Crystal	Space group	Case	Theory	Result
ScRhPtSn	I-4m2	-	AM05	electronic density of states near the Fermi level (within about 0.4 eV) 0.507 states/eV per atom
MnP-type PdSi(110) surface	-	thickness t = 7.3 Å	PET-OMat-S (machine-learned potential)	surface energy 1.15 J/m^2